DFT results

C15H17N3OS (space group P-1) by r2SCAN+rVV10 => calculated minimum direct band gap 2.69 eV
Ca3GeTe4 (space group Pmn21) by HSE => calculated minimum direct band gap 2.03 eV, calculated electronic band gap Eg with SOC included 1.87 eV, calculated lowest direct bandgap including spin-orbit interaction 2.00 eV
AgNO2 (space group Imm2) by HSE => calculated minimum direct band gap 3.15 eV, calculated electronic band gap Eg with SOC included 2.64 eV
CaCs2F4 (space group I4/mmm) by HSE => calculated minimum direct band gap 8.35 eV, calculated electronic band gap Eg with SOC included 8.18 eV
CdCl6Hf (space group P-31c) by r2SCAN+rVV10 => calculated minimum direct band gap 4.18 eV, calculated electronic band gap Eg with SOC included 4.15 eV
AtBa2P (space group R-3m) by HSE => calculated minimum direct band gap 1.97 eV, calculated electronic band gap Eg with SOC included 1.91 eV, calculated lowest direct bandgap including spin-orbit interaction 1.91 eV
F12FeSb2 (space group P-1) by HSE => calculated minimum direct band gap 2.91 eV, calculated electronic band gap Eg with SOC included 2.91 eV
BaI6In2Mn (space group R3) by r2SCAN+U+rVV10 => calculated minimum direct band gap 2.96 eV, calculated electronic band gap Eg with SOC included 2.79 eV
CdSe (space group Pm-3n) by r2SCAN+rVV10 => calculated minimum direct band gap 1.17 eV; vs experimental value: CdSe (α, P63mc): band gap = 1.74 eV (298 K)
K4Sr2SiP4 (space group Cc) by r2SCAN+rVV10 => calculated minimum direct band gap 0.98 eV
C19H20Ru (space group P-1) by HSE => calculated minimum direct band gap 3.22 eV, calculated electronic band gap Eg with SOC included 3.19 eV
AgCeSeTe (space group R-3m) by r2SCAN+rVV10 => calculated minimum direct band gap 0.86 eV, calculated electronic band gap Eg with SOC included 0.74 eV